Ti2Co3Pt3 (No. 166) by PBEsol => density of states within about 0.4 eV of the Fermi level 0.757 states/eV per atom, spin polarisation near the Fermi level -53.15 %, shear modulus (Hill average) 128.6 GPa, Young's modulus (Hill average) 326.7 GPa, elastic constant C11 446.2 GPa, elastic constant C12 160.3 GPa
FeRh2S4 (No. 141), neutral interstitial C atom, 28 atoms per supercell by mBEEF => density of states within about 0.4 eV of the Fermi level 0.552 states/eV per atom